First-principles data

Mg3ZnGe4O12 (C2) was studied in DFT-PBE, where its computed band gap E_g equals 2.25 eV.
Within PBE0@PBE, a two-dimensional crystal of As2Se3 (C2/m, monoclinic) (4 layers) is found to have a computed band gap E_g of 1.65 eV. As measured, bulk As2Se3 (amorphous) has an optical gap of 1.76 eV (298 K, Tauc gap).